Simulation summary

Q: What does r2SCAN+rVV10 give for one Au atom on free-standing nanoporous graphene with a F-terminated one-ring pore (6 C atoms removed, 6 rim atoms each bonded to one F) (at the transition state for crossing the sheet)?
A: The perpendicular distance from the mid-plane of the sheet is 0.12 Å, the Q_B(Au) is 0.28 e, the Hirshfeld magnetic moment of Au is 0.04 μB, the total spin moment of the cell is 1 μB, the shortest gold–carbon distance is 1.97 Å and the deformation energy of the sheet is 3.84 eV.